{"compound": "cubic BAs", "space_group": "F-43m, #216", "system": "interstitial He atom at a coherent twin interface on the (111) plane, rotation-type twin, total supercell charge 0", "method": "HSE06 on r2SCAN geometries (VASP)", "remark": "not checked against measurements", "E_seg at the most favorable fault site, negative for attraction to the fault [eV]": -0.414}
{"compound": "hexagonal Si", "space_group": "P63/mmc, #194", "system": "Li_i at the I3 (T2) stacking fault on (0001), defect charge of +1", "method": "HSE06 on r2SCAN geometries (VASP)", "remark": "not checked against measurements", "segregation energy at the most favorable site in or next to the fault (negative if bound) [eV]": 0.014}
{"compound": "Pt", "space_group": "Fm-3m", "system": "Pt vacancy at the top of the slip by 1/6[11-2] on (111)", "method": "r2SCAN", "remark": "not checked against measurements", "E_seg at the site nearest the fault plane, negative for binding [eV]": 0.133, "E_seg at the most stable site near the fault, negative for binding [eV]": -0.049}
{"compound": "hexagonal CdSe", "space_group": "P63mc, #186", "system": "Zn_Cd at the (0001) I2 stacking fault, defect charge of 0", "method": "HSE06 on r2SCAN geometries (VASP)", "remark": "not checked against measurements", "E_seg at the site nearest the fault plane, negative for binding [eV]": -0.003, "E_seg at the most stable site near the fault, negative for binding [eV]": -0.001}
{"compound": "cubic Ru", "space_group": "Fm-3m, #225", "system": "substitutional Cd solute on the Ru site at a coherent (111) twin boundary", "method": "PBEsol on r2SCAN geometries", "remark": "not checked against measurements; the reference site may not be converged", "E_seg at the site nearest the fault plane, negative for binding [eV]": 0.362, "E_seg at the most stable site near the fault, negative for binding [eV]": -0.093}
{"compound": "cubic GaAs", "space_group": "F-43m, #216", "system": "iron on a gallium site at an antiphase domain boundary lying on (110), after shear displacement parallel to the boundary plane, starting from the ideal structure, defect charge q = 0", "method": "PBEsol on r2SCAN geometries", "remark": "not checked against measurements; the guest's magnetic state differs between sites", "E_seg at the site nearest the fault plane, negative for binding [eV]": -0.070}
{"compound": "cubic ZrN", "space_group": "Fm-3m, #225", "system": "substitutional Cu on the Zr site at the coherent (111) twin boundary with the mirror plane on the cation layer", "method": "RPBE on r2SCAN geometries", "remark": "not checked against measurements; the reference site may not be converged; a lower structure may be missing", "E_seg at the site nearest the fault plane, negative for binding [eV]": 0.524, "E_seg at the most stable site near the fault, negative for binding [eV]": 0.053}
{"compound": "Ta", "space_group": "Im-3m", "system": "Cr on Ta's site at the coherent twin boundary on (112), after sliding sideways from the ideal structure", "method": "RPBE on r2SCAN geometries", "remark": "not checked against measurements; the reference site may not be converged; this method finds another magnetic state", "E_seg at the site nearest the fault plane, negative for binding [eV]": 0.066}
{"compound": "cubic TiN", "space_group": "Fm-3m, #225", "system": "substitutional V on the Ti site at the coherent (111) twin boundary with the mirror plane on the cation layer", "method": "PBEsol on r2SCAN geometries", "remark": "not checked against measurements; this method finds another magnetic state", "E_seg at the site nearest the fault plane, negative for binding [eV]": -0.119, "E_seg at the near-fault site favoured by r2SCAN but not by this method, negative for binding [eV]": 0.064}
{"compound": "BP", "space_group": "F-43m", "system": "Sb on B's site at the coherent twin boundary on (111), a rotation twin, charge 0", "method": "r2SCAN (VASP)", "remark": "not checked against measurements; a lower structure may be missing", "E_seg at the site nearest the fault plane, negative for binding [eV]": 0.122, "E_seg at the most stable site near the fault, negative for binding [eV]": -0.119, "change in the fault energy per 1% of sites (of the B sites, estimated for a dilute random solution) [mJ/m²]": 8.3}
{"compound": "cubic HfN", "space_group": "Fm-3m, #225", "system": "substitutional O on the N site at the coherent (111) twin boundary with the mirror plane on the cation layer", "method": "RPBE on r2SCAN geometries", "remark": "not checked against measurements; the reference site may not be converged", "E_seg at the site nearest the fault plane, negative for binding [eV]": -0.067}
{"compound": "cubic ZnS", "space_group": "F-43m, #216", "system": "S vacancy at the intrinsic stacking fault on (111), defect charge of 0", "method": "HSE06 on r2SCAN geometries", "remark": "not checked against measurements", "E_seg at the site nearest the fault plane, negative for binding [eV]": -0.007, "E_seg at the most stable site near the fault, negative for binding [eV]": -0.014}